Calculated properties

DyCoSi2 in Cmcm; r2SCAN; real part of the relative permittivity at 633 nm: 1.5; dielectric loss factor ε″ at 633 nm wavelength: 11
Sc2Nb3Ge3 in Amm2; r2SCAN; real part of the relative permittivity at 633 nm: 4.4; dielectric loss factor ε″ at 633 nm wavelength: 21
Pd4Pt4Al in I4/mmm; r2SCAN; real part of the relative permittivity at 633 nm: -17; dielectric loss factor ε″ at 633 nm wavelength: 18
La2NiGe in Pnma; r2SCAN; real part of the relative permittivity at 633 nm: 1.4; dielectric loss factor ε″ at 633 nm wavelength: 19